First-principles data

K₃Ga₃S₃Te₂Se (P31m), using the Tl₃Ga₃S₃Te₂Se cell parameters by rVV10 (remark: doubtful: a control may not isolate what it is meant to, or may not be quite as described; without LO-TO splitting) => highest phonon wavenumber at q = 0 (without LO–TO splitting) 241 cm-1
TiCu₂ (Cmcm) by LDA => volume 12.4 Å^3/atom
CaFeF6 (R-3) by SOGGA11 => magnetic moment per atom 0.25 μB/atom
Mg₂ScSn (P4/mmm) by r2SCAN (remark: without LO-TO splitting) => highest phonon wavenumber at q = 0 (without LO–TO splitting) 274 cm-1
Mg₄PAsI₂ (P2/m) by r2SCAN => bulk modulus 45 GPa
WMo₃N₄ (P3̄m1) by LDA => volume 9.7 Å^3/atom
CsGaPH (P3m1) by LDA (remark: without LO-TO splitting) => highest phonon wavenumber at q = 0 (without LO–TO splitting) 1677 cm-1
TiPt₂S₂Se₄ (P3m1) by r2SCAN+D3(BJ) => E_f -0.77 eV atom⁻¹